Computed values

## ordered Sr₂AuAs₀.₅P₀.₅ [P2/m, No. 10]
GGA-PBEsol results
bulk modulus K: 34 GPa

## ordered Ta₁.₅Nb₂.₅Al₀.₅Ga₀.₅Ge [P1, No. 1]
PET-MAD-S 1.6 (machine-learned potential) results
bulk modulus K: 169 GPa